| compound | case | method | remark | Hf 4f7/2 binding energy shift relative to Hf bonded to 4 N in gas-phase Hf(NMe2)4 [eV] |
|---|---|---|---|---|
| hydroxylated ($\bar{1}$11) surface of monoclinic HfO$_{2}$ (2.3 terminal OH/nm², 2.3 bridging OH/nm², 2.3 H$_{2}$O/nm²) | Hf atom (bonded to 4 N, and to O of the surface) of intact adsorbed Hf(NMe2)4, coverage 0.76 per nm² | PBEsol ΔSCF on r2SCAN+rVV10 geometries | not checked against measurements; at best metastable, as a reacted form is lower; a bond of the surface opens; less sure for a transition metal in a compound | -0.04 |